formula  space group  system  functional  remark  result
yttrium-doped Hf0.5Zr0.5O2 in the polar Pca2_1 phase, Y on 12.5% of cation sites with compensating V_O on 3.12% of O sites  -  (001) film, +2% biaxial strain, Hf14Zr14Y4O62 SQS cell, homogeneous polarization switching via Pbcm with O crossing the cation planes  r2SCAN+rVV10  -  mean distance moved by the anions relative to the cations 0.775 Å; effective charge of an anion over its travel -2.06 e
hydroxylated m-HfO2(-111) with 2.3 terminal and 2.3 bridging OH groups per nm²  -  band of the C-C stretch of CH bonded to two C and Ru (mixed with the bend of CH bonded to two C and Ru; the higher in wavenumber of 2 such; 2 modes per cell) at the reacting site after the step O-H* + RuCp2 → O-Ru(C5H5)* + CpH, lateral cell size 1.3 nm²  PBEsol  the product may have lower forms  average length of the bonds undergoing the stretching vibration 1.437 Å
ZB GaAs  -  Si_As–V_Ga, total magnetization (μB): 0 for q = -2, 1 for q = -3  HSE06  the pair isn't bound at some charges; such energies were too low in their lab check  vertical absorption energy for exciting an electron from the defect at charge -3 to the conduction band 0.34 eV; vertical transition energy for radiative hole capture, initial charge state -3 1.01 eV; optical ionization energy (vertical) for hole detrapping from charge -2 1.32 eV
In-Ga-Zn oxide (amorphous, 2:1:3 metal atomic ratio)  -  In atom (neighbours O at 2.09, 2.21, 2.21, 2.23 and 2.37 Å; H at 1.88 Å; nearest metal Zn at 2.95 Å; 1.88 Å from the defect) at an O vacancy holding one H (charge -1; as H on metal; the missing O was bonded to 2 In, 1 Ga and 1 Zn; nearest metals In at 2.0 Å, In at 2.2 Å, Zn at 2.5 Å, Ga at 3.0 Å and Zn at 3.1 Å)  r²SCAN  such values missed their lab check, which had only other elements; a learned potential made the glass; metals trap two of the electrons, and in HSE06 such forms are almost never as stable as charge +1  C_Q (e²qQ/h) of ¹¹⁵In -260 MHz; EFG tensor asymmetry 0.67
adsorbed tin cluster of 3 atoms on clean RuAl(110)  -  lowest-energy geometry found, no chemical reaction with the support  r2SCAN+rVV10  this method missed its lab check; the program warned about an electronic state; the slab's magnetism may be an artefact  energy gain per atom on clustering of isolated adatoms (positive if clustering is favourable) -0.09 eV; detachment energy of one atom to an isolated adatom -0.14 eV; Eb = (E_slab + n E_atom − E_cluster/slab)/n 4.56 eV
hydroxylated anatase TiO2(001) (4.7 terminal OH nm⁻²)  -  reaction O-H* + Ta(NMe2)5 → O-Ta(NMe2)4* + HNMe2 (first ligand exchange), 1.28 nm² slab cell  r2SCAN+rVV10  charge probably enters the slab's conduction band, so it's sensitive to the k-mesh and method  zero-point energy correction to the adsorption energy before reaction 0.02 eV
cubic CdTe  -  point defect Sn_Cd, charge-state-specific ground-state geometry  r²SCAN  not checked against measurements  elastic dipole P at charge 0, with Pij = P δij (positive for expansion of the host) 5.1 eV
the gas-phase dissociative ionization e⁻ + MoCpMe(CO) → MoMe(CO)⁺ + Cp + 2 e⁻  -  -  CCSD(T)//ωB97X-D3(BJ)  not checked against measurements; some of this molecule's thresholds have a large triples correction; a ground state's spin is unsure  0 K thermochemical threshold energy 10.98 eV
substitutional Cl on the O site in amorphous Ga-Zn-O (Ga:Zn = 2:1)  -  site mean  HSE06 (relaxed in HSE06)  a learned potential made the glass; not checked against measurements; some of its traps are shallow in r2SCAN, and may ionise in a larger cell  trap depth Ec − Et (-/+) -0.11 eV
reaction NiCl* → Ni* + Cl* on Si-terminated NiSi2(111) precovered with 15.6 Ni per nm²  -  simulation cell of 1.15 nm² in the surface plane  rev-vdW-DF2  this method missed its lab check on clean surfaces' barriers; the saddle has no imaginary mode on a rigid slab  transition-state energy relative to the adsorbed reactant 0.75 eV; reverse reaction barrier with respect to separately adsorbed products 0.14 eV
Sn solute at the Σ9 (114)[1-10] STGB in fcc Rh  -  dopant on Rh site, 3.26 dopant atoms/nm²  r2SCAN + Landauer transport  this method missed its lab check on pure metals' clean boundaries; may not be converged  solute-induced increase in specific grain boundary resistance 0.177 fΩ m²; resistance–area product (RA) 0.587 fΩ m²; ⟨R⟩, average electron reflection probability 58.2 %; Landauer conductance per unit area 0.9911 ×10¹⁵ S/m²
diamond(111), with one H on each top C atom, after replacing 4.6 H per nm² by Cl  -  lateral cell area of 0.88 nm²  r2SCAN+rVV10  this method missed its lab check on level shifts  shift of the vacuum level from the unmodified surface, relative to the potential deep in the slab 1.54 eV
alpha-quartz SiO2  -  S_O–Sn_Si, charge +1, spin 1/2, about C1 symmetry, nucleus: Si with 3 O at 1.58 to 1.59 Å and 1 S at 2.17 Å, 2.17 Å from the atom with the most spin  HSE06  the isotropic part lacks core polarization  eigenvalue of A(²⁹Si) closest to zero 20.1 MHz; middle principal silicon-29 HFC value by magnitude 20.3 MHz; silicon-29 hyperfine interaction along the principal axis of strongest coupling 21.7 MHz
Ti substituting for Si at the tetragonal WSi2(110)/Ta-terminated WC-type TaN(0001) coincidence interface  -  1 solute per 0.71 nm², 4:9 surface unit cell match, twist angle 0.2°, TaN strain 3.1% and 2.3%  r²SCAN  not checked against measurements; an idealized interface, with no sites tried inside the TaN; the host has moments that may be an artifact; the conductor would break within itself first  free-surface segregation energy E_seg^FS (solute on the TaN fracture surface, referenced to a substitutional site in bulk WSi2, negative if bound) -0.11 eV
Mo  Im-3m, No. 229  pair of substitutional Si and Cl atoms on the Mo sublattice, 3.01 Å pair in a 108-site cell, parent sites 3.15 Å apart, 4 host atoms common to both first shells  r²SCAN  -  relaxation volume difference ΔΩ_rel (pair minus sum of isolated defects) -0.3 Å3; largest displacement among the host lattice atoms 0.04 Å; net Bader charge of silicon -0.52 e; minimum Si-Mo distance 2.66 Å; off-center displacement of Si 0.18 Å; net Bader charge of chlorine -0.79 e
alpha-Al2O3  R-3c  C on Al's site next to La on Al's site, charge -2, spin 1/2, about C1 symmetry, nucleus: Al with 3 O at 1.80 to 1.88 Å and 1 C at 2.11 Å, 2.11 Å from the atom with the most spin  DD-PBE0 on HSE06 geometries  -  e²qQ/h of ²⁷Al 5.82 MHz; site spin magnetisation (Voronoi-cell integration) 0.016 electrons
rutile SnO2  P42/mnm, No. 136  Zn_Sn–V_O, charge +1, spin 1/2, about Cs symmetry, nucleus: Sn with 6 O at 1.99 to 2.17 Å, 2.17 Å from the atom with the most spin  DD-PBE0 on HSE06 geometries  the isotropic part lacks core polarization  Fermi contact term of the ¹¹⁹Sn hyperfine interaction 126 MHz; A_dip(¹¹⁹Sn) (A∥ = A_iso + 2A_dip) 6.35 MHz
Ga2O3 in the amorphous phase  -  Ga atom (bonded to 5 O; 2.00 Å from the defect) at an O vacancy (charge +2; the missing O was bonded to 3 Ga; nearest metals Ga at 1.7 Å, Ga at 2.0 Å, Ga at 2.8 Å, Ga at 3.3 Å and Ga at 3.3 Å)  HSE06 on r2SCAN geometries  such values missed their lab check; a learned potential made the glass; includes a lasting rearrangement of the glass  NQCC C_Q for Ga-71 26.4 MHz
initially bare 4H-SiC(11-20), after adsorbing 7.5 F per nm²  -  reaction 1/2 F2(g) → F(surface), 1.07 nm² cell  RPBE//r2SCAN+rVV10  r2SCAN+rVV10 missed its lab check on metals  average ΔE of reaction over the coverage range from zero to the present coverage -4.07 eV; mean ΔE_rxn from 3.7 nm⁻² up to this coverage -4.03 eV
a rearranged form of fluorinated hexagonal La2O3(0001), with F, after adsorbing 1.7 HF per nm²  -  1.20 nm² cell  r2SCAN+rVV10  a rebuilt layer, which a real surface needn't reach  E_VBM − E_vac for the upper half of the slab -6.18 eV; lowest unoccupied state in the upper half of the slab, referenced to the vacuum level -1.16 eV
amorphous indium zinc oxide with an atomic In:Zn ratio of 1:3  -  Zn atom (neighbours O at 1.94 and 1.99 Å; H at 1.59 and 1.74 Å; nearest metal Zn at 2.83 Å; 1.59 Å from the defect) at an O vacancy holding two H (charge 0; as two H on metals; the missing O was bonded to 4 Zn; nearest metals Zn at 1.7 Å, Zn at 2.0 Å, Zn at 2.5 Å, Zn at 3.1 Å and Zn at 3.4 Å)  HSE06 on r2SCAN geometries  such values missed their lab check; a learned potential made the glass; includes a lasting rearrangement of the glass  ⁶⁷Zn NQCC (C_Q) 15.1 MHz; EFG tensor asymmetry 0.72
dissociation of adsorbed SiBr3N(CH3)2 into adsorbed SiBr2N(CH3)2 and adsorbed Br on the Si-terminated (021) surface of ZrSi2 (c < a < b setting)  -  -  RPBE//rev-vdW-DF2  the reactant is unbound in this method, so this means little  transition-state energy relative to the adsorbed reactant 0.55 eV
bare a-InGaZnO4  -  band of the symmetric Zn-O stretch of O bonded to Al and two Zn (one mode per cell) at the reacting site after the step AlMe2* → AlMe* + Me* (earlier: AlMe3 monomer dissociates at its bond to Me), lateral cell size 1.2 nm²  r2SCAN+rVV10  one small patch, and a learned potential made the glass; the product may have lower forms; less sure, as it couples to atoms that were held  contribution of the assigned motion to the band 73 %
beta-Si3N4  P63/m  Si on N's site next to Ti on Si's site, charge +3, spin 1, on the N site with 3 Si at a mean 1.74 Å, about Cs symmetry, nucleus: Si with 4 N at 1.67 to 1.88 Å and 1 Si at 2.50 Å, 2.95 Å from the atom with the most spin  r2SCAN on HSE06 geometries  -  site spin magnetisation (Voronoi-cell integration) 0.003 electrons